* Li3Cu3N2 (R32), temperature: 300: Boltzmann equation in PET-MAD, on a structure that the potential relaxed and DFT didn't mean lattice thermal conductivity at 300 K by the Boltzmann equation in a learned potential 4.32 W/(m K), lattice thermal conductivity in its best direction at 300 K by the Boltzmann equation in a learned potential 4.78 W/(m K), lattice thermal conductivity in its worst direction at 300 K by the Boltzmann equation in a learned potential 4.10 W/(m K), ratio of the best direction's lattice thermal conductivity to the worst's at 300 K by the Boltzmann equation in a learned potential 1.17, mean lattice thermal conductivity with one isotope of each element at 300 K by the Boltzmann equation in a learned potential 4.40 W/(m K), mean width of the phonons, as a share of their frequency, at 300 K by the Boltzmann equation in a learned potential 2.5 %